DFT results

(110)-oriented SiN$_2$ surface (Pa-3), 9.4 Å thick film by DFT (r2SCAN) -> ionization energy 5.81 eV
(010)-oriented Cs$_2$CaClI$_3$ surface (Immm), 12.1 Å thick film by hybrid DFT (HSE06) -> ionization energy 6.25 eV
Ba2AgAuAs2 (P-6m2), (11-20) surface, 9.1 Å film by v2-sregTM -> ionization energy 3.43 eV
GeTe, Se substituting for Te in a sheet, 11.1% Se by HISS+SOC (remark: doubtful) -> ionization energy 5.80 eV
(010)-oriented CsOsNO$_3$ surface (Pnma), 7.3 Å thick film by r2SCAN+D3(BJ)-ATM -> ionization energy 7.31 eV
CsCl2 (I4/mmm), (100) surface, 9.4 Å film by DFT (PBEsol) -> ionization energy 5.94 eV
(11-20)-oriented 2H-YCuO$_2$ surface, 7.0 Å thick film by HISS -> ionization energy 5.33 eV
(001)-oriented LiCaAs surface (Pnma), 3.9 Å thick film by DFT (r2SCAN) -> ionization energy 2.77 eV